First-principles data

SiH3/H(1 ML, fcc)/Ru(0001), coverage 0.99 per nm², intact / rev-vdW-DF2 (remark: a bond of the surface opens) / shortest Si_ads–Ru_surf bond distance 2.45 Å
SiH4 adsorbed on Ru/Si-terminated CsCl-type RuSi(110) / rev-vdW-DF2 (remark: some starts fell apart, so it may be short-lived) / smallest bond length between Si of the adsorbate and Ru of the surface 2.46 Å / smallest bond length between H of the adsorbate and Ru of the surface 1.69 Å / largest Si-H bond length inside the adsorbate 1.80 Å